Calculated properties

Compound, System, Functional, Remark, "Segregation energy relative to the equivalent site in bulk NiAl (negative if bound), most stable site [eV]"
CsCl-type NiAl Σ3 (111)[1-10] symmetric tilt boundary with Sn replacing Al, solute coverage of 1.76 nm⁻², r²SCAN, not checked against measurements, -0.90